First-principles data

[LAK on r2SCAN geometries] B-doped 3C-SiC (F-43m, 7.6×10²⁰ cm⁻³, 1.56% of Si sites substituted), without spin-orbit coupling, periodic arrangement of neutral dopant atoms, undoped bulk r2SCAN cell dimensions (remark: the same calculation in HSE06 missed its lab check): optical effective mass m*_opt (undoped host, rigid bands, same hole concentration) = 0.692 m₀, unscreened plasmon energy of the undoped host at matched hole density in the rigid-band approximation (RBA) = 1.23 eV
[TASK on r2SCAN geometries] bulk BAs (F-43m) in which S substitutes for 6.25% of the As (N_S = 2.3×10²¹ cm⁻³), without spin-orbit coupling, periodic arrangement of neutral dopant atoms, undoped bulk r2SCAN cell dimensions (remark: the same calculation in HSE06 missed its lab check): electron effective mass from the plasma frequency (undoped host, rigid bands, same n) = 0.388 m₀, unscreened plasma energy of the undoped host in the rigid-band approximation at the same electron concentration = 2.85 eV
[HSE06 on r2SCAN geometries] GaP (space group F-43m) doped with 7.7×10²⁰ cm⁻³ Zn occupying 3.12% of the Ga sublattice, without spin-orbit coupling, periodic arrangement of neutral dopant atoms, undoped bulk r2SCAN cell dimensions (remark: this method missed its lab check): optical effective mass m*_opt (undoped host, rigid bands, same hole concentration) = 0.451 m₀, unscreened plasmon energy of the undoped host at matched hole density in the rigid-band approximation (RBA) = 1.54 eV
[DFT (r2SCAN)] heavily Ga-doped Si₃Ge (P-4m2) with 0.694% substitution on the Si sublattice (2.5×10²⁰ cm⁻³), ordered alloy, neutral dopants (periodic supercell), site neighbored by 2 Si and 2 Ge, pristine r2SCAN lattice, site symmetry mm2, spin-orbit coupling excluded (remark: the same calculation in HSE06 missed its lab check; another form is close in energy, and other methods may prefer it): optical effective mass m*_opt (undoped host, rigid bands, same hole concentration) = 0.317 m₀, unscreened plasmon energy of the undoped host at matched hole density in the rigid-band approximation (RBA) = 1.05 eV
[r2SCAN on r2SCAN+rVV10 geometries] HfS2 (P-3m1) with N on 1.04% of the S sites (3.1×10²⁰ cm⁻³), bulk layered crystal, periodic array of neutral dopants, at the undoped r2SCAN+rVV10 lattice, no spin-orbit coupling (remark: the same calculation in HSE06 missed its lab check): optical effective mass m*_opt (undoped host, rigid bands, same hole concentration) = 0.817 m₀, unscreened plasmon energy of the undoped host at matched hole density in the rigid-band approximation (RBA) = 0.724 eV
[LAK on r2SCAN geometries] cubic SiC (3C, F-43m) with 3.12% of the carbon atoms replaced by oxygen (1.5×10²¹ cm⁻³), ordered neutral dopants, r2SCAN lattice parameters of the pristine host, site symmetry 3m, spin-orbit coupling neglected (remark: the same calculation in HSE06 missed its lab check; another form is close in energy, and other methods may prefer it): electron effective mass from the plasma frequency (undoped host, rigid bands, same n) = 0.419 m₀, unscreened plasma energy of the undoped host in the rigid-band approximation at the same electron concentration = 3.15 eV
[LAK on r2SCAN+rVV10 geometries] 2H-WSe2 (P63/mmc) with Br on 6.25% of the Se sites (2.0×10²¹ cm⁻³), bulk layered crystal, periodic array of neutral dopants, at the undoped r2SCAN+rVV10 lattice, no spin-orbit coupling (remark: the same calculation in HSE06 missed its lab check): electron effective mass from the plasma frequency (undoped host, rigid bands, same n) = 0.629 m₀, unscreened plasma energy of the undoped host in the rigid-band approximation at the same electron concentration = 2.10 eV
[LAK on r2SCAN+rVV10 geometries] 2H-MoSe₂:Sb (P63/mmc, [Sb] = 6.7×10²⁰ cm⁻³, 2.08% of Se sites), bulk layered material, ordered neutral dopants, lattice constants fixed at pristine r2SCAN+rVV10 values, SOC neglected (remark: the same calculation in HSE06 missed its lab check; the sampled k-points may miss some valleys): Drude effective mass of the pure host with as many valence-band holes on a homogeneous negative background = 0.993 m₀, unscreened ħω_p (undoped host, same hole concentration in jellium) = 0.967 eV
[HSE06 on r2SCAN geometries] GaP (F-43m) with Ge on 3.12% of the P sites (7.7×10²⁰ cm⁻³), periodic array of neutral dopants, at the undoped r2SCAN lattice, no spin-orbit coupling (remark: this method missed its lab check): optical effective mass m*_opt (undoped host, rigid bands, same hole concentration) = 0.451 m₀, unscreened plasmon energy of the undoped host at matched hole density in the rigid-band approximation (RBA) = 1.54 eV
[TASK on r2SCAN+rVV10 geometries] 2H-WSe₂:Br (P63/mmc, [Br] = 6.7×10²⁰ cm⁻³, 2.08% of Se sites), bulk layered material, ordered neutral dopants, lattice constants fixed at pristine r2SCAN+rVV10 values, SOC neglected (remark: the same calculation in HSE06 missed its lab check): electron effective mass from the plasma frequency (undoped host, rigid bands, same n) = 0.569 m₀, unscreened plasma energy of the undoped host in the rigid-band approximation at the same electron concentration = 1.28 eV
[HSE06 on r2SCAN geometries] silicon-doped InAlP₂ (P-4m2) with [Si_In] = 1.4×10²¹ cm⁻³ (12.5% of that sublattice), long-range-ordered alloy, regularly spaced neutral dopants, constrained to the pristine r2SCAN cell, no SO coupling (remark: this method missed its lab check; the sampled k-points may miss some valleys): Drude effective mass of the pure host with as many conduction electrons on a homogeneous positive background = 0.430 m₀, bare plasma energy of the jellium-doped host at the same electron density = 2.09 eV
[LAK on r2SCAN geometries] BP (space group F-43m) doped with 6.7×10²⁰ cm⁻³ Si occupying 1.56% of the P sublattice, without spin-orbit coupling, periodic arrangement of neutral dopant atoms, undoped bulk r2SCAN cell dimensions (remark: the same calculation in HSE06 missed its lab check): optical effective mass m*_opt (undoped host, rigid bands, same hole concentration) = 0.398 m₀, unscreened plasmon energy of the undoped host at matched hole density in the rigid-band approximation (RBA) = 1.52 eV
[HSE06 on r2SCAN geometries] bulk BAs (F-43m) in which Be substitutes for 6.25% of the B (N_Be = 2.3×10²¹ cm⁻³), without spin-orbit coupling, periodic arrangement of neutral dopant atoms, undoped bulk r2SCAN cell dimensions (remark: this method missed its lab check): optical effective mass m*_opt (undoped host, rigid bands, same hole concentration) = 0.380 m₀, unscreened plasmon energy of the undoped host at matched hole density in the rigid-band approximation (RBA) = 2.88 eV
[DFT (r2SCAN)] tin-doped InAlP₂ (P-4m2) with [Sn_In] = 1.4×10²¹ cm⁻³ (12.5% of that sublattice), long-range-ordered alloy, regularly spaced neutral dopants, constrained to the pristine r2SCAN cell, no SO coupling (remark: the same calculation in HSE06 missed its lab check; the sampled k-points may miss some valleys): Drude effective mass of the pure host with as many conduction electrons on a homogeneous positive background = 0.445 m₀, bare plasma energy of the jellium-doped host at the same electron density = 2.05 eV
[LAK on r2SCAN geometries] α-Ga2O3 (R-3c) with H on 1.04% of the O sites (6.5×10²⁰ cm⁻³), periodic array of neutral dopants, at the undoped r2SCAN lattice, no spin-orbit coupling (remark: the same calculation in HSE06 missed its lab check): electron effective mass from the plasma frequency (undoped host, rigid bands, same n) = 0.377 m₀, unscreened plasma energy of the undoped host in the rigid-band approximation at the same electron concentration = 1.54 eV
[DFT (r2SCAN)] anatase TiO2 (I41/amd) with H on 3.12% of the O sites (1.8×10²¹ cm⁻³), periodic array of neutral dopants, at the undoped r2SCAN lattice, no spin-orbit coupling (remark: the same calculation in HSE06 missed its lab check): electron effective mass from the plasma frequency (undoped host, rigid bands, same n) = 1.11 m₀, unscreened plasma energy of the undoped host in the rigid-band approximation at the same electron concentration = 1.51 eV
[TASK on r2SCAN geometries] heavily As-doped Si₃Ge (P-4m2) with 1.04% substitution on the Si sublattice (3.8×10²⁰ cm⁻³), ordered alloy, neutral dopants (periodic supercell), site neighbored by 2 Si and 2 Ge, pristine r2SCAN lattice, site symmetry mm2, spin-orbit coupling excluded (remark: the same calculation in HSE06 missed its lab check; another form is close in energy, and other methods may prefer it; the sampled k-points may miss some valleys): Drude effective mass of the pure host with as many conduction electrons on a homogeneous positive background = 0.431 m₀, bare plasma energy of the jellium-doped host at the same electron density = 1.10 eV
[TASK on r2SCAN geometries] SiGe (space group F-43m) doped with 7.3×10²⁰ cm⁻³ V occupying 3.12% of the Ge sublattice, long-range-ordered alloy, regularly spaced neutral dopants, constrained to the pristine r2SCAN cell, no SO coupling (remark: the same calculation in HSE06 missed its lab check): optical effective mass m*_opt (undoped host, rigid bands, same hole concentration) = 0.293 m₀, unscreened plasmon energy of the undoped host at matched hole density in the rigid-band approximation (RBA) = 1.86 eV